r2SCAN gives fluorine incorporated on the oxygen sublattice neighboring a vacancy on the oxygen sublattice (F(O)–V(O)) in MgO (charge +1, atom: Mg with 4 O at 2.02 to 2.09 Å and 1 F at 2.25 Å, 2.1 Å from the defect) (remark: leaves out electrons in basins with no nucleus) a Bader charge of Mg (ground state) of 1.62 e and a change in the Bader charge of Mg (from the perfect crystal) of -0.05 e.